Simulation summary

At the r²SCAN level, a PdSb2/4H-SiC(000-1) Schottky contact shows a specific interfacial energy of 1.76 J/m2.

At the r²SCAN level, VB2 on AlSb(001) shows a specific interfacial energy of 1.57 J/m2.

At the r²SCAN level, Be on InGaAs2(110) shows a specific interfacial energy of 1.65 J/m2.

At the r²SCAN level, an α-FeSi2/Ge(001) Schottky contact shows a specific interfacial energy of 1.67 J/m2.

At the r²SCAN level, a SrSi/Si(110) Schottky contact, with segregated S shows a specific interfacial energy of -0.20 J/m2.

According to r²SCAN, a NbZn3/AlAs(001) Schottky contact has a specific interfacial energy of 1.16 J/m2.

At the r²SCAN level, a TaC/AlGaAs2(001) Schottky contact shows a specific interfacial energy of 1.34 J/m2.

According to r²SCAN, a ZrPt3/3C-SiC(001) Schottky contact has a specific interfacial energy of 1.14 J/m2.

According to r²SCAN, a Ti3Pt/H-terminated diamond(110) Schottky contact has a specific interfacial energy of 1.00 J/m2.

At the r²SCAN level, a V2C/Si(111) Schottky contact shows a specific interfacial energy of 1.35 J/m2.

According to r²SCAN, a NiBi2/3C-SiC(001) Schottky contact has a specific interfacial energy of 1.27 J/m2.

According to r²SCAN, a TiH2/AlGaN2(000-1) Schottky contact has a specific interfacial energy of -0.78 J/m2.